Computed values

* tetragonal Ag2Mg2Ca in I4/mmm, no. 139, +1% biaxial strain in the (100) plane: HSE (remark: doubtful: the k-mesh, or the interpolation on it, may be too coarse; without LO-TO splitting) ω_max(Γ) 274 cm^-1
* orthorhombic Ni2Sc2Si in Immm, no. 71: vdW-DF2 (remark: without LO-TO splitting) ω_max(Γ) 333 cm^-1
* rhombohedral KCsH2 in R3m, no. 160: SevenNet-0 (machine-learned potential) (remark: without LO-TO splitting) ω_max(Γ) 654 cm^-1
* trigonal Pt2Zr2Se7Te in P3m1, no. 156: r²SCAN+D3(BJ) (remark: without LO-TO splitting) ω_max(Γ) 264 cm^-1
* LuNi2Si2 in I4/mmm, -1% uniaxial strain along [100]: PET-OMat-S (machine-learned potential) (remark: without LO-TO splitting) ω_max(Γ) 433 cm^-1
* trigonal Pt2Hf3 in P-3m1, no. 164: GGA-PBEsol (remark: without LO-TO splitting) ω_max(Γ) 142 cm^-1
* tetragonal ZrZnAg2Te4 in I-4, no. 82: GGA-PBEsol (remark: without LO-TO splitting) ω_max(Γ) 219 cm^-1
* orthorhombic Li5NBr2 in Immm, no. 71, +1.12% shear strain between [010] and [100]: r²SCAN (remark: without LO-TO splitting) ω_max(Γ) 654 cm^-1